First-principles data

MS-B86bl gives Ti3MoSi2 (Fmm2, orthorhombic) (ε_[010] = -1%, uniaxial) an electronic DOS in a window of about ±0.2 eV centered on the Fermi energy of 0.746 states/eV per atom, an E(ε) − E(0) of 1.494 meV per atom and a stress along the uniaxial loading direction (positive for tension) of -2.979 GPa.
HSE06 hybrid DFT gives ThSi2-type YSi2 (I41/amd) (+3% biaxial strain in the (110) plane) an electronic DOS in a window of about ±0.2 eV centered on the Fermi energy of 0.253 states/eV per atom, an E(ε) − E(0) of 19.47 meV per atom and an average in-plane stress (tensile positive) of 5.188 GPa.
r2SCAN meta-GGA gives Mg2Ir2Al (Immm) an electronic DOS in a window of about ±0.2 eV centered on the Fermi energy of 0.374 states/eV per atom, a direction-averaged Drude plasma frequency of 4.435 eV and a direction-averaged resistivity scaling figure of merit (ρ0λ) of 16.96 10⁻¹⁶ Ω m².
HSE06 hybrid DFT predicts that PdCu7 (Fm-3m, cubic) has an electronic DOS in a window of about ±0.2 eV centered on the Fermi energy of 0.184 states/eV per atom.
DFT-LDA predicts that TiPd2 (I4/mmm) (+1% uniaxial strain along [100]) has an electronic DOS in a window of about ±0.2 eV centered on the Fermi energy of 0.644 states/eV per atom, a mean Fermi speed of 3.390 10⁵ m/s and a stress along the uniaxial loading direction (positive for tension) of -2.681 GPa.
r2SCAN meta-GGA predicts that RhCuTe4 (P2/m, monoclinic) (pressurized to 2 GPa) has an electronic DOS in a window of about ±0.2 eV centered on the Fermi energy of 0.350 states/eV per atom.
WC predicts that Mg2Nb2Ti (I4/mmm) has an electronic DOS in a window of about ±0.2 eV centered on the Fermi energy of 0.979 states/eV per atom.
r2SCAN+rVV10 gives TiNbMoZn (P4mm, tetragonal) (ε_[001] = -1%, uniaxial) an electronic DOS in a window of about ±0.2 eV centered on the Fermi energy of 0.796 states/eV per atom, a mean Fermi speed of 2.978 10⁵ m/s, an E(ε) − E(0) of 0.779 meV per atom and a stress along the uniaxial loading direction (positive for tension) of -1.762 GPa.
AM05 gives La2AuZnSi2 (P-6m2, hexagonal) an electronic DOS in a window of about ±0.2 eV centered on the Fermi energy of 0.852 states/eV per atom.
HSE12 predicts that MgYAu2Cd2 (P-3m1, trigonal) ((0001)-plane biaxial strain: +0.5%) has an electronic DOS in a window of about ±0.2 eV centered on the Fermi energy of 0.371 states/eV per atom, an E(ε) − E(0) of 0.623 meV per atom and an average in-plane stress (tensile positive) of 1.001 GPa.
r2SCAN meta-GGA gives NbMoCN (R3m, rhombohedral) an electronic DOS in a window of about ±0.2 eV centered on the Fermi energy of 0.369 states/eV per atom and a mean Fermi speed of 5.362 10⁵ m/s.
optPBE-vdW predicts that PtNO2F6 (Cmmm) (at 3 GPa) has an electronic DOS in a window of about ±0.2 eV centered on the Fermi energy of 0.675 states/eV per atom, an electron spin polarization in an energy window around EF of -69.14 % and a largest single-site spin moment (m_max) of 0.445 μ_B.
vdW-DF-cx predicts that Pb7Sn3 (C2/m, monoclinic) has an electronic DOS in a window of about ±0.2 eV centered on the Fermi energy of 0.496 states/eV per atom.
DFT (PBEsol) gives BaCaSr4In2O2 (I4/mmm, tetragonal) (sheared by +1.12% between the [001] and [100] axes) an electronic DOS in a window of about ±0.2 eV centered on the Fermi energy of 0.805 states/eV per atom, an E(ε) − E(0) of 0.365 meV per atom and a τ of 0.383 GPa.
BEEF-vdW gives Au3P2 (P-4m2, tetragonal) an electronic DOS in a window of about ±0.2 eV centered on the Fermi energy of 0.458 states/eV per atom.
DFT (PBEsol) predicts that Y2OsAgC (P4/mmm, tetragonal) has an electronic DOS in a window of about ±0.2 eV centered on the Fermi energy of 0.429 states/eV per atom, a Hill-averaged shear modulus GH of 64.42 GPa, a Young's modulus (Voigt–Reuss–Hill average) of 165.6 GPa, an elastic constant C11 of 232.2 GPa, an elastic constant C12 of 32.03 GPa and an elastic constant C13 of 56.84 GPa.